Simulation summary

An O atom (bonded to 1 In and 3 Ga at 1.83 to 2.62 Å) in amorphous oxide of In and Ga in the atomic ratio 1:5 (defect-free, melt-quenched sample 5) was studied in LAK on r2SCAN geometries (remark: such values missed their lab check; a learned potential made the glass), where its ¹⁷O C_Q equals 3.86 MHz.

Within LAK on r2SCAN geometries, an O atom (neighbours Zn at 1.82 Å (which has 3 O), Zn at 1.93 Å (4 O), Zn at 1.95 Å (5 O); 3.61 Å from the defect) at an O vacancy (charge +2; the missing O was bonded to 2 Ga and 2 Zn; nearest metals Zn at 2.1 Å, Ga at 2.5 Å, Ga at 2.6 Å, Ga at 2.6 Å and Zn at 2.7 Å) in amorphous Ga-Zn oxide (Ga:Zn = 1:2) (remark: such values missed their lab check; a learned potential made the glass; the sign means little, as η is near 1) is found to have a ¹⁷O C_Q of -3.82 MHz and an electric field gradient asymmetry parameter of 0.95.

An O atom (bonded to 2 In and 2 Zn at 1.89 to 2.19 Å) in amorphous In-Ga-Zn oxide (In:Ga:Zn = 3:1:1) (defect-free, quenched sample 7) was studied in LAK on r2SCAN geometries (remark: such values missed their lab check; a learned potential made the glass), where its ¹⁷O C_Q equals -1.56 MHz.

Within r2SCAN, an O atom (bonded to 2 Ga and 1 Zn; 3.92 Å from the defect) at interstitial H (charge -1; as a hydroxyl; nearest metals Ga at 2.5 Å, Zn at 2.5 Å, Zn at 2.5 Å, Ga at 3.0 Å and Ga at 3.0 Å) in amorphous oxide of Ga and Zn in the atomic ratio 2:1 (remark: such values missed their lab check; a learned potential made the glass; metals trap two of the electrons; includes a lasting rearrangement of the glass) is found to have a ¹⁷O C_Q of 5.31 MHz and an electric field gradient asymmetry parameter of 0.49.

Within LAK on r2SCAN geometries, an O atom (bonded to 1 In and 3 Zn; 3.07 Å from the defect) (the higher in coupling of 2 such) at an O vacancy (charge 0; the missing O was bonded to 4 Zn; nearest metals Zn at 1.5 Å, Zn at 1.6 Å, Zn at 1.7 Å, Zn at 2.9 Å and Zn at 3.2 Å) in a-In–Ga–Zn–O with cation ratio In:Ga:Zn = 5:1:6 (remark: such values missed their lab check; a learned potential made the glass) is found to have a ¹⁷O C_Q of 1.68 MHz.

Within HSE06 on r2SCAN geometries, an O atom (bonded to 2 In and 2 Ga; to 3 Ga without the defect; 2.54 Å from the defect) at interstitial H (charge -1; as a hydroxyl; nearest metals Ga at 2.3 Å, Zn at 2.5 Å, In at 2.6 Å, Ga at 3.1 Å and In at 3.1 Å) in a-In–Ga–Zn–O with cation ratio In:Ga:Zn = 2:3:1 (remark: such values missed their lab check; a learned potential made the glass; metals trap two of the electrons, and in HSE06 such forms are almost never as stable as charge +1; includes a lasting rearrangement of the glass) is found to have a ¹⁷O C_Q of 2.54 MHz.

An O atom (bonded to 4 Zn; 3.58 Å from the defect) at an O vacancy holding two H (charge 0; as two H on metals; the missing O was bonded to 2 Ga and 1 Zn; nearest metals Ga at 1.8 Å, Zn at 2.0 Å, Ga at 2.8 Å, Zn at 3.2 Å and Zn at 3.3 Å) in amorphous oxide of Ga and Zn in the atomic ratio 1:5 was studied in r2SCAN (remark: such values missed their lab check; a learned potential made the glass; includes a lasting rearrangement of the glass), where its ¹⁷O C_Q equals 2.18 MHz and its electric field gradient asymmetry parameter equals 0.74.

An O atom (bonded to 3 In and 1 Zn; 3.12 Å from the defect) at an O vacancy (charge 0; the missing O was bonded to 4 In; nearest metals In at 1.9 Å, In at 2.3 Å, In at 2.5 Å, In at 2.7 Å and Zn at 3.1 Å) in amorphous oxide of In and Zn in the atomic ratio 5:1 was studied in HSE06 on r2SCAN geometries (remark: such values missed their lab check; a learned potential made the glass; it may ionize in a larger cell), where its ¹⁷O C_Q equals 3.88 MHz.

An O atom (bonded to 3 Ga; 3.66 Å from the defect) at an O vacancy holding two H (charge 0; as two H on metals; the missing O was bonded to 3 Ga; nearest metals Ga at 1.7 Å, Ga at 1.9 Å, Ga at 2.1 Å, Zn at 2.9 Å and Ga at 3.0 Å) in amorphous oxide of Ga and Zn in the atomic ratio 5:1 was studied in r2SCAN (remark: such values missed their lab check; a learned potential made the glass), where its ¹⁷O C_Q equals 4.83 MHz and its electric field gradient asymmetry parameter equals 0.36.

Within r2SCAN, an O atom (bonded to 2 In and 2 Ga; 3.05 Å from the defect) at interstitial H (charge -1; as H on metal; nearest metals Ga at 1.8 Å, In at 1.9 Å, Ga at 2.5 Å, Ga at 2.9 Å and Ga at 3.1 Å) in amorphous oxide of In and Ga in the atomic ratio 2:1 (remark: such values missed their lab check; a learned potential made the glass; usually not the lowest form at this charge) is found to have a ¹⁷O C_Q of 2.62 MHz and an electric field gradient asymmetry parameter of 0.45.

An O atom (bonded to 3 Ga; 3.79 Å from the defect) at an O vacancy holding one H (charge -1; as H on metal; the missing O was bonded to 1 In and 2 Ga; nearest metals Ga at 1.6 Å, In at 1.7 Å, Ga at 2.1 Å, Ga at 3.2 Å and Ga at 3.8 Å) in amorphous In-Ga oxide (In:Ga = 1:2) was studied in HSE06 on r2SCAN geometries (remark: such values missed their lab check; a learned potential made the glass; metals trap two of the electrons, and in HSE06 such forms are almost never as stable as charge +1), where its ¹⁷O C_Q equals 6.80 MHz.

An O atom (bonded to 1 In and 3 Zn; 3.13 Å from the defect) at an O vacancy (charge 0; the missing O was bonded to 2 In and 1 Zn; nearest metals Zn at 1.2 Å, In at 1.9 Å, In at 2.1 Å, Zn at 3.2 Å and Zn at 3.4 Å) in amorphous oxide of In and Zn in the atomic ratio 1:3 was studied in LAK on r2SCAN geometries (remark: such values missed their lab check; a learned potential made the glass), where its ¹⁷O C_Q equals 2.09 MHz.